compound; space group; system; functional; remark; result
Al2 Co1 Mn1 Pt2 Ti2; C2; -; DFT (PBEsol); not the ground state; magnetization M 0.2 μB per atom
As1 Au1 Cs2; Cmcm; -; DFT-LDA; -; directionally averaged hole effective mass (harmonic mean) 0.793 m0
Au2 Ba1; P6/mmm; keeping the BaGe2 lattice; HSE06 hybrid DFT; -; calculated VBM–CBM gap 0.0 eV
HfMo3N2; P4mm; -; HSE06 hybrid DFT; -; calculated VBM–CBM gap 0.0 eV